Calculated properties

B1 calcium oxide
functional: r2SCAN0
net spin moment: 0.0 μB/atom

ordered W0.875Mo0.125 (space group R-3m, No. 166), (11-20)-oriented surface
functional: DFT-r2SCAN
surface energy γ: 3.5 J m-2

La2Rh3Si5 (space group Ibam, No. 72)
functional: r2SCAN+rVV10
G-modulus: 58 GPa
E: 153 GPa

RbVN2 (space group I-42d, No. 122), (112)-oriented surface
functional: r2SCAN+rVV10
surface energy γ: 1.6 J m-2

CuSc5Se4 (space group I4/m, No. 87)
functional: r2SCAN+rVV10
G-modulus: 52 GPa
E: 130 GPa

CrMnB3 (space group Cmcm, No. 63)
functional: DFT-r2SCAN
remark: the magnetic order is undecided
maximum local magnetic moment: 2.33 μB
net magnetization: 0.00 T
magnitude of the spin polarisation of the Fermi-level density of states: 0.00 %
ferromagnetic stabilization energy relative to the lowest competing magnetic order: -40 meV per magnetic atom

Rb2AgVSe4 (space group Fddd), neutral Se vacancy, Se-rich
functional: r2SCAN+rVV10
defect formation energy: 2.6 eV

Cr2TiSe4 (space group C2/m)
functional: DFT-r2SCAN
maximum local magnetic moment: 3.16 μB
net magnetization: 0.66 T
magnitude of the spin polarisation of the Fermi-level density of states: 100 %
ferromagnetic stabilization energy relative to the lowest competing magnetic order: 26 meV per magnetic atom

Y2Cu3Ga5 (space group Ibam, No. 72)
functional: r2SCAN, at 300 K with vibrations
mean atomic volume at T = 300 K (r²SCAN, lattice vibrations included): 17.34 Å3/atom

BaReN3 (space group C2/c, No. 15)
functional: DFT-r2SCAN
ΔHf: -0.7 eV/atom

NiIr7N16 (space group P1, No. 1)
functional: HSEsol
net spin moment: 0.0 μB/atom

bridgmanite (magnesium metasilicate) (space group Pnma, No. 62)
functional: DFT-HSE06
theoretical bandgap: 8.0 eV
lab value: MgSiO3 (enstatite, Pbca): band gap 8.8 eV (300 K, normal-incidence specular reflectance)

LiMg6ScO8 (space group Fm-3m)
functional: DFT-r2SCAN
V/N: 9 Å3/atom

Sc2Pt3Si2 (space group Pbam, No. 55)
functional: DFT-r2SCAN
bulk modulus B0: 179 GPa

neodymium manganite (NdMnO3) (space group Pnma, No. 62)
functional: r2SCAN+U
ΔHf: -3.0 eV/atom

Hf3C2 (space group Fddd)
functional: r2SCAN+rVV10
bulk modulus B0: 184 GPa